Simulation summary

NiAs-type MoN (P63/mmc), at 2.5 GPa by DFT (PBE) => DOS within ~0.2 eV of EF 0.480 states/eV per atom, mean carrier speed at the Fermi energy 6.803 10⁵ m/s
TaNbN2 (C2/m, #12), -1.6% uniaxial strain along [100] by DFT (r2SCAN) => DOS within ~0.2 eV of EF 0.308 states/eV per atom, strain energy Es 2.686 meV atom⁻¹, σ (uniaxial, tension positive) -4.897 GPa
CoNi2Sn6 (I4/mmm, #139) by DFT (PBEsol) => DOS within ~0.2 eV of EF 0.397 states/eV per atom
AgGa4 (P-6m2) by DFT (PBEsol) => DOS within ~0.2 eV of EF 0.330 states/eV per atom
HfTiSi4 (Amm2, #38), +1.2% shear strain between [010] and [100] by DFT (PBE) => DOS within ~0.2 eV of EF 0.239 states/eV per atom, strain energy Es 0.896 meV atom⁻¹, shear stress τ 1.550 GPa
half-Heusler MgCuSn by PW91 => DOS within ~0.2 eV of EF 0.354 states/eV per atom, mean carrier speed at the Fermi energy 9.684 10⁵ m/s
Ta3NbCN3 (Cm, #8) by DFT (r2SCAN) => DOS within ~0.2 eV of EF 0.270 states/eV per atom
ZrNbO4 (P4/mmm, #123) by DFT (PBEsol) => DOS within ~0.2 eV of EF 0.717 states/eV per atom